Ga2In2S3Se (P3m1, no. 156) was studied in PBE+D3(BJ), where its calculated E_g (direct) equals 0.860 eV.
InO3Sc (R3c, no. 161) was studied in GGA-PBEsol, where its shear modulus (VRH average) equals 70.42 GPa, its modulus of elasticity (Hill average) equals 186.3 GPa, its elastic constant C11 equals 294.1 GPa, its elastic constant C12 equals 153.9 GPa and its elastic constant C13 equals 119.1 GPa.
BaO6SrZr2 (Amm2, no. 38) (sheared by +1.5% between the [010] and [001] axes) was studied in GGA-PBEsol, where its avg. NN distance r_NN equals 2.203 Å, its shortest Zr–neighbor distance in the first coordination shell equals 2.040 Å and its maximum distance from Zr to its first-shell neighbors equals 2.154 Å.
Within GGA-PBE, a free-standing 2D crystal of vanadium pentoxide (-1.2% uniaxial strain along the shortest lattice vector) (remark: doubtful) is found to have a harmonic mean of the directional hole effective masses of 3.801 m0.
LaPd5 (P6/mmm) (+3% biaxial strain in the (0001) plane, other dimensions held) was studied in r²SCAN, where its calculated electronic band gap equals 0.00 eV.
TiMoN2 (P63/mmc) (-1% biaxial strain in the (0001) plane) was studied in GGA-PBEsol, where its N(E) within ~0.2 eV of E_F equals 0.576 states/eV per atom, its elastic strain energy equals 4.553 meV atom⁻¹ and its direction-averaged in-plane stress σ_ip (positive for tension) equals -7.347 GPa.
FeMn2Ni4Pt (Pmm2, no. 25) was studied in PET-OMat-S (machine-learned potential), where its lowest zone-centre optic mode frequency (negative when imaginary) equals 115.2 cm-1.
Ge4SSe3 (Pc, no. 7) was studied in LDA, where its harmonic mean of the directional hole effective masses equals 0.429 m0 and its ΔE relative to the Pm configuration equals -0.054 meV atom⁻¹.
Co3Fe (P4/mmm, no. 123) was studied in GGA-PBE, where its N(E) within ~0.2 eV of E_F equals 1.062 states/eV per atom, its ⟨v_F⟩ equals 3.101 10⁵ m/s, its spin polarization near E_F equals -67.16 % and its maximum local spin moment equals 2.592 μ_B.
AsClMgZn (P3m1, no. 156) (at a pressure of 1.5 GPa) was studied in r²SCAN, where its calculated electronic band gap equals 0.00 eV.
Al5GaP2Sb4 (Cm, no. 8) (uniaxial [010] strain of +4.5%) was studied in HSE06@PBE, where its calculated electronic band gap equals 0.82 eV.
Within r²SCAN, BaHfMgO6Zr (Pmmm, no. 47) (remark: doubtful: it includes the strain energy of another functional's geometry) is found to have an E_f of -3.24 eV/atom.